Computed values

compound, system, theory, remark, ΔETS relative to the clean surface (gas-phase reference for both) [eV]
HCOOH* → COOH* + H* on ethylbenzene-precovered Ru(101̄5) (1.8 molecules/nm²), "1.69 nm² cell, PhEt: ethylbenzene", optB88-vdW//rev-vdW-DF2, the same calculation in rev-vdW-DF2 missed its lab check on clean surfaces' barriers; the clean surface was searched harder than the layer; the saddle is mainly another motion than the bond's breaking; the clean surface's cell may differ in width; the clean surface's value is doubtful, 0.00
H elimination from the amidinate complex Ir(Me-amd)(CO)₂* to Ir(CH₃NC(CH₃)NCH₂)(CO)₂* + H* on the Si-covered (7.4 per nm²) (111) face of iridium, "1.61 nm² cell, Me-amd: N,N'-dimethylacetamidinate", RPBE//rev-vdW-DF2, the surface itself rearranges; it binds differently on the clean surface, 0.02
dissociation of adsorbed SiH₃N(CH₃)₂ into adsorbed N(CH₃)₂ and SiH₃ on the Si-terminated (111) surface of C54 TiSi₂ carrying 17.6 Ti atoms per nm², supercell area of 1.36 nm², RPBE//rev-vdW-DF2, the program warned about an electronic state; the clean surface's value is doubtful, -1.67
"loss of one H atom from adsorbed HCOOH to the Mo(321) surface, leaving COOH* and H*, at a C₆H₆ precoverage of 1.2 per nm²", supercell area of 1.67 nm², optB88-vdW//rev-vdW-DF2, the same calculation in rev-vdW-DF2 missed its lab check on clean surfaces' barriers; the clean surface's cell may differ in width, -0.08
the reaction SiH3N(CH3)2* → SiH2N(CH3)2* + H* on Co/Si-terminated CoSi(100) precovered with 3.4 CO per nm², 1.17 nm² cell, optB88-vdW//rev-vdW-DF2, the same calculation in rev-vdW-DF2 missed its lab check on clean surfaces' barriers; the clean surface's value is doubtful, -0.19
the reaction AlI3* → AlI2* + I* on Al/Ir-terminated IrAl(110) precovered with 7.8 Cl per nm², 1.02 nm² cell, RPBE//rev-vdW-DF2, "the barrier may be too high, as the path starts above the reactants' lowest state; the saddle is mainly another motion than the bond's breaking; it binds differently on the clean surface", 3.21
N₂H₄* → NH₂NH* + H* on Rh(111) with 2.5 Me-amd per nm², "1.57 nm² cell, Me-amd: N,N'-dimethylacetamidinate", rev-vdW-DF2, this method missed its lab check on clean surfaces' barriers; the clean surface's cell may differ in width, 0.22
SiH₂I₂* → SiHI₂* + H* on the Si-terminated tetragonal MoSi₂(112) surface with 9.7 CO/nm² preadsorbed, supercell area of 1.24 nm², optB88-vdW//rev-vdW-DF2, "the same calculation in rev-vdW-DF2 missed its lab check on clean surfaces' barriers; the layer has a lower arrangement that the search missed; the surface itself rearranges; counts from the reactant's rearranged layer; the top may be too high, as its layer is in a higher form than the reactant's; may include a further rebuilding of the surface; the clean surface was searched harder than the layer; it binds differently on the clean surface", 3.42